Simulation summary

Within TASK, a P vacancy near the Al2O3/InP(001) (In-terminated) interface (at 2.0 Å into InP off interface 1, the cation-terminated InP (001) upper face bordering Al2O3, with bonds to 4 In) (remark: one site in one model; shallow levels aren't counted; includes a wider rearrangement of the stack; a charge may be bound only by the small cell) is found to have an equilibrium charge state with EF = E_VBM of InP of 1 e and a most stable defect charge when the Fermi energy is at the bottom of the InP conduction band of -1 e.